Formula  Symmetry  Case  Method  Remark  Result
InGaSe2  P63mc  -  PBE+D3(BJ)  -  cell volume per atom 26.9 Å³/atom
ordered ZnS0.75Se0.25  Pm  -  PBEsol  -  harmonic average of the effective mass of holes over crystal directions 0.368 m₀
TeSe5  C2  +1.2% (001) biaxial strain  PBE+D3(BJ)  -  E(ε) − E(0) 0.316 meV/atom; mean in-plane stress σ∥ (positive = tensile) 0.373 GPa
ordered Hf0.75Zr0.25Se2  Amm2  under biaxial strain of -1.5% in the (001) plane, other dimensions fixed  PBEsol  -  average nearest-neighbor distance 2.629 Å; shortest Se–neighbor distance in the first coordination shell 2.623 Å; d_max from Se to its first coordination shell 3.336 Å
ordered GaSe0.5S0.5  P-6m2  external pressure of 1 GPa  r²SCAN+rVV10  -  cell volume per atom 22.4 Å³/atom
TmNi2Si2  I4/mmm  -  MACE-MPA-0 (machine-learned potential)  -  cell volume per atom 14.8 Å³/atom
Pb2ZrSiO6  Amm2  -  PBE  -  electron effective mass 0.33 m₀
potassium tantalum niobium oxide K6TaNbO16  C2  -  PBE  -  crystal density 3.300 g cm⁻³; average nearest-neighbor distance 1.862 Å; unit-cell parameter a 10.63 Å; unit-cell parameter b 6.900 Å; lattice parameter c 10.62 Å; conventional unit cell angle β 99.01 degrees
CuInPI  I212121  -  HSE06  doubtful: the step to a band edge, which was taken from another method's bands, may not hold here  computed direct gap Eg,dir 1.103 eV
ordered Hf0.75Zr0.25O2  Pmm2  external pressure of 2 GPa  PBEsol  -  unit-cell parameter a 3.562 Å; unit-cell parameter b 7.124 Å; lattice parameter c 5.143 Å; crystal density 9.601 g cm⁻³; average nearest-neighbor distance 2.063 Å; shortest Hf–neighbor distance in the first coordination shell 2.061 Å
manganese cobalt antimonide MnCoSb6  C2/m  -  PET-OMat-S (machine-learned potential)  -  E_f -0.08 eV/atom
α-ferrous sulfate  -  uniaxially strained by -2.4% along [100]  HSE03  -  magnetic moment 0.67 μB per atom